Calculations on the initial uptake of bis(acetylacetonato)dioxomolybdenum with no inhibitor on amorphous WO3 with 4.1 OH per nm² (a model of tungsten's native oxide) versus amorphous Si3N4 with 4.3 NH2 and 4.3 NH per nm² (gas-phase precursor at a pressure of 10 Pa) with transition-state theory on HSE06-D3(BJ)//r²SCAN+rVV10 (no better than guessing on published processes) (remark: r2SCAN+rVV10 missed its lab check on sticking probabilities; first steps on ideal surfaces, not a film's selectivity; one patch of a glass that a learned potential made; the limits are for a further step that takes 1 s or no time; the slab has a lower form; this approach missed its lab check on selectivity; uptake on Si3N4 may be too low; uptake on oxidised W is rough) yield a lower limit of log10 of the uptake rate on oxidized W over that on Si$_{3}$N$_{4}$ at 150 °C of -1.2, a lower limit of log10 of the uptake rate on oxidized W over that on Si$_{3}$N$_{4}$ at 250 °C of -4.7, a lower limit of log10 of the uptake rate on oxidized W over that on Si$_{3}$N$_{4}$ at 350 °C of -6.4, a log10 of the oxidized-W/Si$_{3}$N$_{4}$ uptake rate ratio, upper limit, at 250 °C of -0.9 and a log10 of the oxidized-W/Si$_{3}$N$_{4}$ uptake rate ratio, upper limit, at 350 °C of -1.0.